Compound, Space group, Functional, Formation energy [eV per atom]
SrNi3Zn2, "P6/mmm, #191", r2SCAN, -0.19
CsZnAs, P-6m2, r2SCAN+rVV10, -0.57
K2TcI6, P21/c, r2SCAN+rVV10, -0.90
Ni2W(CN)8, "I4/mcm, #140", r2SCAN, 0.34
Ca2HfNbN4, "P2/m, #10", r2SCAN, -1.59
C5H9N5S, "P21/c, #14", r2SCAN+rVV10, -0.14
Cs2K5O2Br3, "I4/mmm, #139", r2SCAN+rVV10, -1.63
Cr4ZnC2P, "P-6m2, #187", r2SCAN, -0.08
GaVBr4, "C2/m, #12", r2SCAN+U+rVV10, -0.93
Fr2KScI6, "Fm-3m, #225", r2SCAN+rVV10, -1.61
RbKTl2O2, "Cm, #8", r2SCAN, -1.09
C8H12N6O6, "P21/c, #14", r2SCAN+rVV10, -0.50
Zr3BiTe, "P21/m, #11", r2SCAN+rVV10, -0.68
CsTl2PbBr5, "Immm, #71", r2SCAN+rVV10, -1.18
RbK5As2, "P3m1, #156", r2SCAN+rVV10, -0.46
Ti6Ga5Al, C2/m, r2SCAN, -0.52
C32H30N6O6V2, "P-1, #2", r2SCAN+rVV10, -0.25
Zr7Ag, "Fm-3m, #225", r2SCAN, 0.11
Zr12Co6Bi, "Im-3, #204", r2SCAN, -0.16
Cd2GeI6, "R-3m, #166", r2SCAN+rVV10, -0.58
C6H3Li2N3O7, "P21, #4", r2SCAN+rVV10, -0.74
Nb2V3Mo, "R-3m, #166", r2SCAN, -0.10
AcGaHfO5, "C2/c, #15", r2SCAN, -3.27
K2CeAcO4, "P2/m, #10", r2SCAN+U, -2.90
Cs2NiSb2, "Cmcm, #63", r2SCAN+rVV10, -0.47
La5FeRe3O16, "P-1, #2", r2SCAN+U, -2.89
Sr2ScZrAs4, "P2/m, #10", r2SCAN+rVV10, -1.36
TlSeS2, "P1, #1", r2SCAN+rVV10, -0.11
Sr6BiSe4, "Cmcm, #63", r2SCAN+rVV10, -1.96
MnNpCl5, "C2/c, #15", r2SCAN+U, -2.00
BaPu4S8, "C2/m, #12", r2SCAN+rVV10, -1.96
BaCa4Si3, "P4/mmm, #123", r2SCAN, -0.47